| crystal | space group | method | result | observed |
|---|---|---|---|---|
| Bi2Hg4Rb3 | C2/m, No. 12 | r2SCAN+rVV10 | calculated band gap 0.00 eV | - |
| Mg3LaH8 | Pm-3m, No. 221 | r2SCAN | calculated band gap 0.00 eV | - |
| Ru2AlO6 | P42/mnm, No. 136 | r2SCAN | magnetic moment 0.00 μB per atom | - |
| W2Nb2Ta | Cmcm, No. 63 | r2SCAN | density 14.32 g/cm³; energy above competing phases 23 meV/atom; cohesive energy 7.40 eV/atom; states at Fermi level 0.87 per eV per atom | - |
| MnO | I-4m2 | HSE06 | calculated band gap 1.76 eV | MnO (manganosite, Fm-3m): band gap 3.6 eV |
| SnP2S6 | R3 | r2SCAN+rVV10 | bulk modulus 25 GPa | - |
| Pd4Au4Cd | I4/mmm | r2SCAN | density 14.87 g/cm³; energy above competing phases 12 meV/atom; cohesive energy 3.67 eV/atom; states at Fermi level 0.31 per eV per atom | - |
| (111) CoFeB surface | Fmmm, No. 69 | r2SCAN | surface energy 2.70 J/m² | - |